DFT results

Within PBEsol, β-NbPO5 (space group Pnma, #62) (uniaxial [100] strain of +2%) (remark: doubtful) is found to have a mh* (harmonic average over directions) of 1.866 m_e.

ferroelectric LiNbO3 (space group R3c) (-3% uniaxial strain along [11-20], other dimensions held) was studied in PBEsol, where its mh* (harmonic average over directions) equals 1.739 m_e, its energy difference ΔE with respect to the unstrained lattice equals 6.468 meV per atom and its uniaxial tensile stress (negative in compression) equals -6.468 GPa.

the indium scandium gallium nitride InSc2GaN4 (space group I-4m2, #119) was studied in PBE, where its mh* (harmonic average over directions) equals 0.820 m_e.

cubic SrTiO3 (space group Pm-3m, #221) (uniaxial [110] strain of +2.4%) was studied in PBE, where its mh* (harmonic average over directions) equals 1.261 m_e, its energy difference ΔE with respect to the unstrained lattice equals 5.618 meV per atom and its uniaxial tensile stress (negative in compression) equals 6.252 GPa.

Within r2SCAN, the scandium aluminum nitride ScAl2N3 (space group P63mc, #186) is found to have a mh* (harmonic average over directions) of 2.127 m_e.

Within LDA, a sheet of WMoS3Se (-1.6% uniaxial strain in its plane, at right angles to a shortest lattice vector) is found to have a mh* (harmonic average over directions) of 0.512 m_e.

CdHgZn2S4 (space group Cm) (-1.2% biaxial strain in the (010) plane) was studied in r2SCAN, where its mh* (harmonic average over directions) equals 0.404 m_e, its energy difference ΔE with respect to the unstrained lattice equals 2.265 meV per atom and its half-trace of the in-plane stress tensor (compression negative) equals -1.241 GPa.

ordered Ga0.75Al0.25N (space group Amm2, #38) (uniaxially strained by +2% along [010], zero transverse strain) was studied in PBE, where its mh* (harmonic average over directions) equals 0.450 m_e.